Calculated properties

r²SCAN run on La3B2 (P4/mbm) finished: ρ = 6.39 g/cm3, crystal binding energy relative to isolated atoms = 4.89 eV per atom, total DOS at the Fermi energy = 1.08 per eV per atom
HSE06 run on cobalt nitride CoN2 (No. 205) finished: calculated energy gap = 0.00 eV